Calculated properties

Within optB88-vdW//rev-vdW-DF2, the reaction 5 TiCpCl3(g) + 27 SiHCl3(g) → Ti5Si3(s) + 24 SiCl4(g) + 5 CpH(g) + 11 H2(g) (remark: this method missed its lab check, putting depositions too far uphill) is found to have an electronic reaction energy of 8.30 eV, a reaction free energy with each gas at 1 bar (200 °C) of 5.63 eV, a reaction free energy with each gas at 1 bar (300 °C) of 5.15 eV and a reaction free energy with each gas at 1 bar (400 °C) of 4.69 eV.
Within ωB97X-D3(BJ), gaseous Co(vtms)(CO)2(NO)⁻ (doublet, anion of: dicarbonyl(nitrosyl)(vinyltrimethylsilane)cobalt) is found to have a smallest C-Co-vtms angle of 103 degrees, a largest C-Co-vtms angle of 122 degrees and a N-Co-vtms angle of 105 degrees.
A C atom (in CH3; bonded to 3 H, and to Ge of the surface; one of 2 alike) of the adsorbed product of the step AlMe2* → AlMe* + Me* (earlier: AlMe3 monomer dissociates at its bond to Me) on clean Ge(100)-p(2×2) surface with asymmetric dimers (surface coverage 0.78 nm⁻²) was studied in r2SCAN+rVV10 (remark: the product may have lower forms), where its bond length C-H equals 1.09 Å, its bond length C-Ge (to the surface) equals 1.97 Å and its height above the adsorbate-free surface's top heavy atom equals 1.4 Å.
Within rev-vdW-DF2, CH3CCC(CH3)O on Al/Rh-terminated RhAl(110) in the presence of preadsorbed oxygen (5.9 × 10¹⁴ atoms/cm²) (supercell area of 1.01 nm²) (remark: the surface itself rearranges) is found to have a shortest bond from adsorbate C to surface Rh of 2.09 Å, a shortest bond from adsorbate C to surface Al of 2.19 Å, a shortest bond from adsorbate O to surface Al of 1.81 Å, a longest C-C bond length within the adsorbate of 1.50 Å and a C-O bond length within the adsorbate of 1.33 Å.